At the DFT-r2SCAN level, a Zn atom (bonded to 3 O; to 4 O without the defect; 2.53 Å from the defect) at an O vacancy holding one H (charge -1; as H on metal; the missing O was bonded to 2 In, 1 Ga and 1 Zn; nearest metals In at 1.5 Å, In at 1.8 Å, In at 2.6 Å, In at 2.8 Å and Ga at 3.4 Å) in a-InGaZnO (In:Ga:Zn = 2:3:1) (remark: not checked against measurements; a learned potential made the glass; metals trap two of the electrons, and in HSE06 such forms are almost never as stable as charge +1; without the cell's charged background, about 0.2 eV higher per unit of positive charge; with the core hole its sign may differ) shows an initial-state zinc 1s core-electron binding energy minus its mean value in the film without defects of 0.47 eV and a Zn 1s BE shift (initial state only, same atom, defective minus pristine) of 0.19 eV.
At the RPBE on rescaled r2SCAN geometries level, a free-standing (110) slab, 0.42 nm thick, of AlIr (space group Pm-3m, no. 221) (2 atomic layers, 300 K, current along [1-10]) (remark: not checked against measurements) shows a width-normalised Sharvin conductance GSh/W of 7.37 G₀/nm, a ballistic electrical conductance divided by cross-section area of 1.33 ×10¹⁵ S/m², a conductance per unit cross section relative to bulk in the ballistic limit of 4.15 and a bulk-normalized conductivity (CRTA, same τ as bulk) of 3.12.
At the ωB97M-V//ωB97X-D3(BJ) level, the gas-phase dissociative ionization e⁻ + Sn(OMe)4 → Sn(OMe)3 + OCH3⁺ (rearranged) + 2 e⁻ (remark: not checked against measurements) shows a thermodynamic threshold (T = 0 K) of 10.22 eV.
At the DFT-r2SCAN level, a free-standing 1.65 nm diameter [010] nanowire of NiSi (space group Pnma) (60 atoms per repeat, as Ni30Si30) shows a proportion of bulk bonds up to 2.72 Å long missing from the unrelaxed as-cut structure of 15 % and a fraction of undercoordinated atoms in the ideal bulk-cut structure of 43 %.
According to DFT-HSE06, the point defect Y_{Si} in beta-Si3N4 (space group P63/m, no. 176) (charge 0, spin 1/2, about Cs symmetry, nucleus: Y with 5 N at 2.08 to 2.84 Å, part of the defect, 2.17 Å from the atom with the most spin) (remark: the isotropic part lacks core polarization) has an isotropic HFCC of ⁸⁹Y of 7.61 MHz and a ⁸⁹Y dipolar hyperfine coupling constant T (A∥ = A_iso + 2T) of -1.98 MHz.
According to r2SCAN+rVV10, the ligand transfer F* + Hhfac → hfac* + HF, which hands hfac to a top Hf atom (originally bonded to 5 F and 3 O) on F-covered monoclinic HfO2(-111), 18.3 F atoms/nm² (1.31 nm² cell) (remark: the starting site has a lower form; the surface is metastable, as it has a lower form) has a ZPE correction to Ea (from the adsorbed state) of -0.05 eV, a ZPE correction to ETS (referenced to separated reactants) of 0.00 eV, a ZPE correction to the adsorption energy before reaction of 0.05 eV and a zero-point energy correction to the reaction energy, from separated reactants to separated products of -0.07 eV.
At the DFT-r2SCAN level, Al3Ni2La (space group Cmcm, no. 63) (r2SCAN structure, axes c < b < a) shows a ballistic conductance per unit area across the (111) plane of 0.362 ×10¹⁵ S/m².
According to HSE06 on r2SCAN geometries, an O atom (bonded to 1 In, 1 Ga and 2 Zn; 3.96 Å from the defect) at interstitial H (charge +1; as a hydroxyl; nearest metals Ga at 2.4 Å, Ga at 2.5 Å, Zn at 2.7 Å, Ga at 3.0 Å and Ga at 3.1 Å) in am-InGaZnO4 (remark: such values missed their lab check; a learned potential made the glass) has a C_Q(¹⁷O) of 3.15 MHz.
According to HSE06 on r2SCAN geometries, a Ga atom (neighbours O at 1.89, 1.90, 1.94, 1.95 and 1.95 Å; nearest metal Ga at 2.89 Å; 4.93 Å from the defect) at an O vacancy (charge +1; the missing O was bonded to 3 Ga; nearest metals Ga at 1.8 Å, Ga at 1.9 Å, Ga at 2.2 Å, Ga at 3.4 Å and Ga at 3.5 Å) in am-Ga2O3 (remark: not checked against measurements; a learned potential made the glass; this method's Ga and In couplings were 30 to 70% too small in two measured radicals; the isotropic part lacks core polarization; this form is never the stable one in HSE06) has a Fermi contact term of the ⁶⁹Ga nucleus of 43.2 MHz, a ⁶⁹Ga principal HFCC (smallest in magnitude) of 41.0 MHz, a principal value of A(⁶⁹Ga) with the second-largest magnitude of 41.2 MHz and a ⁶⁹Ga HFC tensor principal value of greatest magnitude of 47.4 MHz.
At the r2SCAN on a learned potential's geometries level, an additional Cl atom in a-Ta36Si14N50 (mean over cells) (remark: a learned potential made the glass; too high, as those sites weren't relaxed in DFT) shows a median energy of its other sites above the most stable of 3.93 eV.
According to a mean-field microkinetic model on optB88-vdW//rev-vdW-DF2 (worse than guessing on published processes), thermally activated ALD of MoSi2 on the silicon-terminated (10-11) plane of its hexagonal form, dosing MoCl5 and then SiH4 (doses: 10 Pa for 2 s then 100 Pa for 10 s, with 5 s purges) (remark: this model missed its lab check; some by-products' volatility is assumed; saturation is unsure, as dense layers rebuild the surface; no growth of MoSi2; that may be false, as this functional puts deposition too far uphill; the amount may depend on the film's assumed reach) has a net Mo atom uptake per ALD cycle at 100 °C of 0.00 atoms/nm², a net Si atom uptake per ALD cycle at 100 °C of 0.00 atoms/nm², a net Mo atom uptake per ALD cycle at 200 °C of 0.00 atoms/nm² and a net Si atom uptake per ALD cycle at 200 °C of 0.00 atoms/nm².
According to optB88-vdW//rev-vdW-DF2, the reaction ZrI4* + H* → ZrI3* + HI* on Si-terminated ZrSi2(021) (axes c < a < b) (remark: the same calculation in rev-vdW-DF2 missed its lab check; the saddle is mainly another motion than the bond's breaking) has an activation barrier with respect to the separately adsorbed reactants of 1.88 eV.
At the ωB97M-V//ωB97X-D3(BJ) level, dissociative ionization of gaseous GaCl(NH2) into Ga(NH2) + Cl⁺ + 2 e⁻ by electron impact (remark: not checked against measurements) shows a thermodynamic threshold (T = 0 K) of 15.37 eV.
At the r2SCAN+rVV10 level, a C atom (in C6H15HfN2; bonded to 3 H and C; 4.1 Å above the adsorbate-free surface's top heavy atom) of the adsorbed product of the step O-Hf(NEtMe)3* → O-Hf(NEtMe)(NMeCHMe)* + HNEtMe (earlier: Hf(NEtMe)4 binds at O-H and loses NEtMe as HNEtMe) on silanol-terminated SiO2 (α-cristobalite, (101) face) with 4.9 single ≡Si–OH sites per nm² (coverage 0.61 per nm²) (remark: the product may have lower forms) shows an internuclear distance of the carbon-hydrogen bond of 1.09 angstrom and a d(C–C) of 1.52 angstrom.
At the optB88-vdW//rev-vdW-DF2 level, the reaction chain-C6* → CCCC* + C2* on Ni-terminated δ-Ni2Si(100) (axes b < a < c) (chain-C6: a chain of bare carbon atoms) (remark: the same calculation in rev-vdW-DF2 missed its lab check) shows an activation energy (Ea) relative to the adsorbed reactant state of 1.60 eV.
According to transition-state theory on r2SCAN+rVV10, the reaction Si-N + H2O → Si-OH + H-N of one molecule with one Si-N bond in amorphous Hf2Si2O5N2 (at one 1.69 Å bond picked for a low transition state, with the attacked Si bonded to 3 O and 1 N, and the leaving N to 1 Si and 3 Hf at angles of 95°, 97° and 138° to the bond) (remark: not checked against measurements; a learned potential made the glass; other bonds change too; may be several orders of magnitude too high; the search is unsure in glasses with a metal; includes the molecule's move from another atom, where it may react more easily; the attacked bond doesn't fully break; no tunnelling or back reaction) has a log10 of the reaction rate constant k in s⁻¹ at 25 °C, starting from the molecular precursor state beside the bond of 1.0.